DFT results

PBEsol predicts that K3HCl2 in No. 164 (uniaxial [11-20] strain of +1.5%) has a frequency of the lowest Γ-point optical mode (negative values denote imaginary frequencies) of 65.29 cm^-1, a mean electronic dielectric constant ε∞ of 2.507 and a long-wavelength refractive index n∞ averaged over polarisation directions of 1.583.

optB88-vdW gives Mg3GeC2N6 in No. 12 (remark: doubtful: it includes the strain energy of another functional's geometry) a ΔH_mix relative to MgCN2 (R-3m) and MgGeN2 (R-3m) of 167.9 meV/atom.

LDA gives Pd2LiSn in No. 225 a calculated band gap of 0.00 eV.

PBEsol gives ordered In0.375Ga0.625N in No. 156 a K0 of 162 GPa.

HSE06 predicts that stannite Cu2ZnSiTe4 (under 1.5 GPa pressure) has a cell volume per atom of 26.2 A^3/atom.

PBEsol predicts that MgY2Ag in P4mm has a second-order elastic constant C13 of 46.72 GPa, a second-order elastic constant C33 of 57.58 GPa, a second-order elastic constant C44 of 28.54 GPa, an isotropically averaged Drude plasma energy of 3.664 eV, a free-carrier plasma energy in the ab plane of 3.841 eV and a ħω_p,c of 3.281 eV.

PBEsol predicts that Zr2Pt2GeSn in No. 160 has a K0 of 152 GPa.

r2SCAN gives Ga2Te5 in No. 87 (remark: without LO-TO splitting) an ω_max(Γ) of 236 cm^-1.

r2SCAN predicts that V2In in No. 139 ((001) plane strained biaxially by -2%) has a cell volume per atom of 15.5 A^3/atom.

optB88-vdW predicts that Rb2InSbTe4 in P2/m (remark: doubtful: the gap is so narrow that the bands may be inverted) has an electron effective mass of 0.14 mₑ.

HSE06 predicts that BaMgO2 in P4/nmm has a calculated direct gap Eg,dir of 4.364 eV.

HSEsol+SOC predicts that MgHgBeS3 in No. 44 (-4.5% biaxial strain parallel to (001), zero out-of-plane strain) (remark: without LO-TO splitting) has an ω_max(Γ) of 605 cm^-1.